First-principles data

We ran DFT (r2SCAN) on ScZr3C4 (P2/c) and found that its imaginary part of the interband dielectric function at 0.5 eV is 38, its imaginary part of the interband dielectric function at 0.75 eV is 21, its imaginary part of the interband dielectric function at 1 eV is 22, its imaginary part of the interband dielectric function at 1.25 eV is 20, its imaginary part of the interband dielectric function at 1.5 eV is 15 and its imaginary part of the interband dielectric function at 2 eV is 12. When Sn5Te4Se (I4/mmm, No. 139) is calculated with r2SCAN+rVV10, the imaginary part of the interband dielectric function at 3 eV is 16 and the imaginary part of the interband dielectric function at 5 eV is 2.3. We ran DFT (r2SCAN) on Nb5Ir4Zn (P4/mmm, No. 123) and found that its imaginary part of the interband dielectric function at 3 eV is 24 and its imaginary part of the interband dielectric function at 5 eV is 13. We ran DFT (r2SCAN) on Mg3Ir2In2 (R-3m, No. 166) and found that its imaginary part of the interband dielectric function at 3 eV is 11 and its imaginary part of the interband dielectric function at 5 eV is 4.7. When MgAg4Zn2 (I4/mmm, No. 139) is calculated with DFT (r2SCAN), the imaginary part of the interband dielectric function at 3 eV is 3.8 and the imaginary part of the interband dielectric function at 5 eV is 2.4. We ran DFT (r2SCAN) on Zr2Al (I4/mcm, No. 140) and found that its imaginary part of the interband dielectric function at 0.5 eV is 60, its imaginary part of the interband dielectric function at 0.75 eV is 38, its imaginary part of the interband dielectric function at 1 eV is 31, its imaginary part of the interband dielectric function at 1.25 eV is 22, its imaginary part of the interband dielectric function at 1.5 eV is 17 and its imaginary part of the interband dielectric function at 2 eV is 20. We ran DFT (r2SCAN) on Zr6IrAl2 (P-62m) and found that its imaginary part of the interband dielectric function at 3 eV is 14 and its imaginary part of the interband dielectric function at 5 eV is 9.5. When K3Ag (Fm-3m) is calculated with DFT (r2SCAN), the imaginary part of the interband dielectric function at 0.5 eV is 21, the imaginary part of the interband dielectric function at 0.75 eV is 29, the imaginary part of the interband dielectric function at 1 eV is 32, the imaginary part of the interband dielectric function at 1.25 eV is 16, the imaginary part of the interband dielectric function at 1.5 eV is 6.8 and the imaginary part of the interband dielectric function at 2 eV is 1.6. We ran DFT (r2SCAN) on Ba2Zn4GaSi3 (P-4m2, No. 115) and found that its imaginary part of the interband dielectric function at 0.5 eV is 50, its imaginary part of the interband dielectric function at 0.75 eV is 29, its imaginary part of the interband dielectric function at 1 eV is 19, its imaginary part of the interband dielectric function at 1.25 eV is 15, its imaginary part of the interband dielectric function at 1.5 eV is 12 and its imaginary part of the interband dielectric function at 2 eV is 17. When Y3Ag2Al3 (Cmcm) is calculated with DFT (r2SCAN), the imaginary part of the interband dielectric function at 3 eV is 8.6 and the imaginary part of the interband dielectric function at 5 eV is 8.4. We ran DFT (r2SCAN) on Mg4Au3Sn (R-3m, No. 166) and found that its imaginary part of the interband dielectric function at 0.5 eV is 65, its imaginary part of the interband dielectric function at 0.75 eV is 54, its imaginary part of the interband dielectric function at 1 eV is 71, its imaginary part of the interband dielectric function at 1.25 eV is 44, its imaginary part of the interband dielectric function at 1.5 eV is 31 and its imaginary part of the interband dielectric function at 2 eV is 10. When Y2Ru3Ge5 (Ibam, No. 72) is calculated with DFT (r2SCAN), the imaginary part of the interband dielectric function at 3 eV is 15 and the imaginary part of the interband dielectric function at 5 eV is 11. When LaSc3Al4 (Pmma, No. 51) is calculated with DFT (r2SCAN), the imaginary part of the interband dielectric function at 3 eV is 15 and the imaginary part of the interband dielectric function at 5 eV is 6.4. When Sc2NiSi (Amm2, No. 38) is calculated with DFT (r2SCAN), the imaginary part of the interband dielectric function at 0.5 eV is 26, the imaginary part of the interband dielectric function at 0.75 eV is 36, the imaginary part of the interband dielectric function at 1 eV is 45, the imaginary part of the interband dielectric function at 1.25 eV is 27, the imaginary part of the interband dielectric function at 1.5 eV is 24 and the imaginary part of the interband dielectric function at 2 eV is 18. When TaWMo (Fmm2, No. 42) is calculated with DFT (r2SCAN), the imaginary part of the interband dielectric function at 3 eV is 20 and the imaginary part of the interband dielectric function at 5 eV is 20. We ran DFT (r2SCAN) on ZrCu7Al5 (Imm2) and found that its imaginary part of the interband dielectric function at 3 eV is 15 and its imaginary part of the interband dielectric function at 5 eV is 8.6. When Ti4WC4N (R-3m, No. 166) is calculated with DFT (r2SCAN), the imaginary part of the interband dielectric function at 0.5 eV is 74, the imaginary part of the interband dielectric function at 0.75 eV is 39, the imaginary part of the interband dielectric function at 1 eV is 23, the imaginary part of the interband dielectric function at 1.25 eV is 14, the imaginary part of the interband dielectric function at 1.5 eV is 9.9 and the imaginary part of the interband dielectric function at 2 eV is 8.4. When La8Ga2Bi (C2/m, No. 12) is calculated with DFT (r2SCAN), the imaginary part of the interband dielectric function at 3 eV is 11 and the imaginary part of the interband dielectric function at 5 eV is 5.3. We ran DFT (r2SCAN) on NiRh2S2 (Ibam, No. 72) and found that its imaginary part of the interband dielectric function at 0.5 eV is 63, its imaginary part of the interband dielectric function at 0.75 eV is 50, its imaginary part of the interband dielectric function at 1 eV is 42, its imaginary part of the interband dielectric function at 1.25 eV is 35, its imaginary part of the interband dielectric function at 1.5 eV is 42 and its imaginary part of the interband dielectric function at 2 eV is 33. We ran DFT (r2SCAN) on Mg5Ir4Sn (C2/m, No. 12) and found that its imaginary part of the interband dielectric function at 0.5 eV is 64, its imaginary part of the interband dielectric function at 0.75 eV is 59, its imaginary part of the interband dielectric function at 1 eV is 43, its imaginary part of the interband dielectric function at 1.25 eV is 31, its imaginary part of the interband dielectric function at 1.5 eV is 25 and its imaginary part of the interband dielectric function at 2 eV is 16. When Sc3RuIn (Fmmm, No. 69) is calculated with DFT (r2SCAN), the imaginary part of the interband dielectric function at 0.5 eV is 80, the imaginary part of the interband dielectric function at 0.75 eV is 56, the imaginary part of the interband dielectric function at 1 eV is 37, the imaginary part of the interband dielectric function at 1.25 eV is 26, the imaginary part of the interband dielectric function at 1.5 eV is 21 and the imaginary part of the interband dielectric function at 2 eV is 20. When Ba3In2GeSi (Imm2, No. 44) is calculated with DFT (r2SCAN), the imaginary part of the interband dielectric function at 0.5 eV is 7.8, the imaginary part of the interband dielectric function at 0.75 eV is 8.6, the imaginary part of the interband dielectric function at 1 eV is 11, the imaginary part of the interband dielectric function at 1.25 eV is 13, the imaginary part of the interband dielectric function at 1.5 eV is 12 and the imaginary part of the interband dielectric function at 2 eV is 14. When ScSi3 (Cmcm) is calculated with DFT (r2SCAN), the imaginary part of the interband dielectric function at 3 eV is 16 and the imaginary part of the interband dielectric function at 5 eV is 12. When RuRhGaSn (F-43m) is calculated with DFT (r2SCAN), the imaginary part of the interband dielectric function at 3 eV is 12 and the imaginary part of the interband dielectric function at 5 eV is 5.1. When Ti3Mn2Ir (P4/mmm, No. 123) is calculated with DFT (r2SCAN), the imaginary part of the interband dielectric function at 3 eV is 27 and the imaginary part of the interband dielectric function at 5 eV is 13. When Ta3Al2Si4 (C2, No. 5) is calculated with DFT (r2SCAN), the imaginary part of the interband dielectric function at 3 eV is 17 and the imaginary part of the interband dielectric function at 5 eV is 20. We ran DFT (r2SCAN) on Hf3Al2 (P42/mnm, No. 136) and found that its imaginary part of the interband dielectric function at 0.5 eV is 82, its imaginary part of the interband dielectric function at 0.75 eV is 41, its imaginary part of the interband dielectric function at 1 eV is 36, its imaginary part of the interband dielectric function at 1.25 eV is 23, its imaginary part of the interband dielectric function at 1.5 eV is 20 and its imaginary part of the interband dielectric function at 2 eV is 14. We ran r2SCAN+rVV10 on Sn5Te6 (C2/m, No. 12) and found that its imaginary part of the interband dielectric function at 3 eV is 20 and its imaginary part of the interband dielectric function at 5 eV is 3.7. We ran DFT (r2SCAN) on Sr2Pd4AgGe3 (P-4m2, No. 115) and found that its imaginary part of the interband dielectric function at 0.5 eV is 67, its imaginary part of the interband dielectric function at 0.75 eV is 45, its imaginary part of the interband dielectric function at 1 eV is 29, its imaginary part of the interband dielectric function at 1.25 eV is 20, its imaginary part of the interband dielectric function at 1.5 eV is 16 and its imaginary part of the interband dielectric function at 2 eV is 9.8. We ran DFT (r2SCAN) on Mn7AuN2 (P4/mmm, No. 123) and found that its imaginary part of the interband dielectric function at 0.5 eV is 18, its imaginary part of the interband dielectric function at 0.75 eV is 17, its imaginary part of the interband dielectric function at 1 eV is 17, its imaginary part of the interband dielectric function at 1.25 eV is 20, its imaginary part of the interband dielectric function at 1.5 eV is 20 and its imaginary part of the interband dielectric function at 2 eV is 16. We ran DFT (r2SCAN) on Ba2ZnGe3 (P63/mmc) and found that its imaginary part of the interband dielectric function at 3 eV is 17 and its imaginary part of the interband dielectric function at 5 eV is 6.5. We ran DFT (r2SCAN) on YGaGe (I41md, No. 109) and found that its imaginary part of the interband dielectric function at 3 eV is 13 and its imaginary part of the interband dielectric function at 5 eV is 9.7.